tetragonal YRhGaAl4 (space group P4/mmm, No. 123) was studied in r2SCAN meta-GGA, where its ħω_p (intraband, unscreened) equals 4.89 eV, its minimum Drude plasma frequency over polarization directions equals 3.72 eV, its position of the lowest plasmon resonance equals 15.72 eV, its percentage of solar radiation absorbed by an opaque slab equals 44 %, its T_lum (film thickness 10 nm) equals 22 % and its width of the hyperbolic region equals 0.00 eV.